Compound	Symmetry	System	Functional	Strain energy [meV atom⁻¹]	Average in-plane stress (σ<sub>xx</sub> + σ<sub>yy</sub>)/2 (tensile > 0) [GPa]
ordered FeAl<sub>1.5</sub>Ga<sub>0.5</sub>	C2, No. 5	+1% (001) biaxial strain, out-of-plane dimension fixed	CHGNet 0.3.0 (machine-learned potential)	2.004	2.274